Computed values

We ran r2SCAN ΔSCF on r2SCAN+rVV10 geometries on a C atom (bonded to O and Ru, and to 3 Ru of the surface; one of 2 alike) of intact adsorbed RuCpEt(CO)2 on Ru(0001) with one hcp-bound O atom per four top-layer Ru atoms (2×2 periodicity) (0.99 nm⁻² coverage) (remark: its lab check passed, but had no case like this; at best metastable, as a reacted form is lower) and found that its C 1s core-level binding energy (CLBE, Fermi-level reference, aligned to one measured peak) is 285.48 eV.